Calculated properties

[rev-vdW-DF2] GeAs2CS5 (P3m1, No. 156): theoretical density = 3.992 g/cm3, average nearest-neighbor distance = 2.395 Å, a = 3.422 Å, c lattice constant = 16.20 Å, average distance from the S site to its first coordination shell = 2.594 Å
[DFT (PBE)] GeBi2SeTe3, sheet: theoretical Eg (direct) = 0.507 eV
[LAK] InGaAsSb (Pmm2): atomic volume = 30.4 Å^3/atom
[DFT (PBE)] TaTi3Si2Ge2 (Pmmm), -3% biaxial strain in the (100) plane: strain energy = 18.31 meV atom⁻¹, average in-plane stress (tensile positive) = -6.064 GPa
[SCAN] PtMoTe4 (P-3m1, No. 164) (remark: doubtful): D(E) averaged from about 0.2 eV below to about 0.2 eV above EF = 0.449 states/eV per atom
[DFT-LDA] PbHfGeSiO8 (P-1, No. 2): theoretical E_gap = 1.39 eV
[DFT (PBEsol)] Ga16Ni7Ti6 (Fm-3m, No. 225), under 3 GPa pressure: atomic volume = 13.6 Å^3/atom
[DFT (PBE)] ZrHfN2 (P3m1, No. 156): a = 3.171 Å, c lattice constant = 21.88 Å, theoretical density = 10.38 g/cm3, average nearest-neighbor distance = 2.278 Å